Simulation summary

Formula; Space group; Method; Result
C20H10N4O4; Cmce; r2SCAN+rVV10; enthalpy of formation -0.14 eV per atom
Tl2PbZrSe4; C2/c; r2SCAN+rVV10; "nearest-neighbour Zr–Se distance 2.67 Å; nearest-neighbour Pb–Se distance 3.04 Å; nearest-neighbour Tl–Se distance 3.16 Å"